First-principles data

In2PAs [I-42d], +2.4% biaxial strain in the (100) plane, other dimensions held; DFT (PBEsol); energy relative to the unstrained cell 11.87 meV/atom; mean in-plane stress, positive in tension 2.847 GPa
Bi3SbTe6, nanosheet, -1.5% in-plane biaxial strain; MACE-MPA-0+D3(BJ) (machine-learned potential); energy relative to the unstrained cell 3.303 meV/atom; mean in-plane stress, positive in tension -1.116 N/m
InGaZnO4 [R3m], +2% biaxial strain in the (0001) plane, other dimensions held; DFT (PBEsol); energy relative to the unstrained cell 10.17 meV/atom; mean in-plane stress, positive in tension 6.996 GPa
Rb3CuO2 [R-3c], [0001], [11-20] shear strain component = +2.25%; PET-OMAD-S (machine-learned potential); energy relative to the unstrained cell 0.379 meV/atom; shear stress 0.234 GPa
CoNiSi4 [R-3m], (10-10)-plane biaxial strain: -1%; GFN1-xTB (tight binding); energy relative to the unstrained cell 0.658 meV/atom; mean in-plane stress, positive in tension -1.187 GPa
wurtzite SiGe, (11-20)-plane biaxial strain: +1.2%; LAK; energy relative to the unstrained cell 3.653 meV/atom; mean in-plane stress, positive in tension 2.204 GPa
monoclinic Sr2ZnWO6, (001)-plane biaxial strain: +0.75%; DFT (PBE); energy relative to the unstrained cell 0.669 meV/atom; mean in-plane stress, positive in tension 1.202 GPa
Cd5S3Se2 [Cm], +3% biaxial strain in the (001) plane; PET-OMAD-S (machine-learned potential); energy relative to the unstrained cell 8.351 meV/atom; mean in-plane stress, positive in tension 1.753 GPa
In6SbAs5 [P3m1], -3% uniaxial strain along [0001], other dimensions held; GFN1-xTB (tight binding); energy relative to the unstrained cell 6.352 meV/atom; uniaxial stress, positive in tension -2.302 GPa
BiSbTe3 [R-3m], uniaxial [1-100] strain of +3%, laterally clamped; PBE+D3(BJ); energy relative to the unstrained cell 6.694 meV/atom; uniaxial stress, positive in tension 2.133 GPa
vacancy-ordered double perovskite Cs2PbCl6, ε_[111] = +1.5%, uniaxial; MACE-MPA-0 (machine-learned potential); energy relative to the unstrained cell 0.294 meV/atom; uniaxial stress, positive in tension 0.174 GPa
Ag3Cu2Cl5 [C2/m], (010) plane strained biaxially by -3%, remaining dimensions unchanged; DFT (PBEsol); energy relative to the unstrained cell 7.519 meV/atom
MgCdSn2O6 [R3], (0001)-plane biaxial strain: +1%; MACE-MPA-0 (machine-learned potential); energy relative to the unstrained cell 2.436 meV/atom; mean in-plane stress, positive in tension 3.094 GPa
CaMg2As2 [P-3m1], (0001)-plane biaxial strain: +1.6%; DFT (r2SCAN); energy relative to the unstrained cell 4.749 meV/atom; mean in-plane stress, positive in tension 2.024 GPa
GaAlWO6 [P-42_1m], (001)-plane biaxial strain: -1%; SevenNet-0+D3(BJ) (machine-learned potential); energy relative to the unstrained cell 2.201 meV/atom; mean in-plane stress, positive in tension -3.482 GPa
Al5PAs3Sb [Imm2], +1.2% biaxial strain in the (001) plane; GFN1-xTB (tight binding); energy relative to the unstrained cell 1.512 meV/atom; mean in-plane stress, positive in tension 0.894 GPa